Calculated properties

1. Mg2Nb2O7 in C2/m: r²SCAN ε∞ 3.51, refractive index (RI) 1.87, refractive index anisotropy (Δn) 0.128, reflectivity below the band gap 0.093, electronic polarisability 16.2 Å³ per formula unit, highest longitudinal-optic (LO) polar mode frequency 1011 1/cm
2. La6BiO12 in R-3: r²SCAN √⟨u²⟩ per Cartesian component for La at 0 K 0.034 Å, √⟨u²⟩ per Cartesian component for Bi at 0 K 0.027 Å, √⟨u²⟩ per Cartesian component for O at 0 K 0.061 Å
3. SrYAgTe3 in Pnma, at 300 K: r²SCAN+rVV10 lattice thermal conductivity 1.1 W/(m K), isotopically pure lattice thermal conductivity 1.1 W/(m K), κL at 100 nm grain size 0.85 W/(m K), lattice thermal diffusivity 0.85 mm²/s, isochoric heat capacity Cv 1.30 MJ/(m³ K), heat-capacity-weighted relative anharmonic linewidth (% of phonon frequency) 3.6
4. GaAlSb2 in P-4m2, electrons: PBEsol on HSE06 bands + SOC a-axis conductivity mass at room temperature 0.15 m_e, conductivity effective mass m*σ along c (T = 300 K) 0.14 m_e